Calculated properties

DFT-HSE06 run on YSc2N3 (Cmcm, #63), P_N center (next to 2 Sc and 3 Y), substituted fraction x = 1/18 finished: energy of substitution = 2.59 eV